DFT (r2SCAN) gives Fe3InSnPb [Amm2] a density of states within about 0.4 eV of the Fermi level of 0.541 states/eV per atom, a spin polarisation near the Fermi level of -27.01 %, a shear modulus (Hill average) of 45.61 GPa, a Young's modulus (Hill average) of 113.6 GPa, a largest spin moment on one atom of 2.649 μB and an energy of mixing from Fe3InSn2 and Fe3InPb2 in the P6/mmm structure of 9.245 meV/atom.